Crystal & Symmetry & Case & Functional & Remark & E$_{form}$ [eV] \\
\hline
tetragonal Rb$_2$SiH$_5$F & I4mm, tetragonal & neutral vacancy on the fluorine sublattice, 36-atom cell, from the pure elements & hybrid DFT (HSE06) & doubtful: it includes the strain energy of another functional's geometry & 5.98 \\
monoclinic Nb$_6$Si$_5$ & C2/c, monoclinic & neutral vacancy on the silicon sublattice (next to 8 Nb and 2 Si), 44-atom cell, Si-rich & DFT (PBEsol) & - & 3.03 \\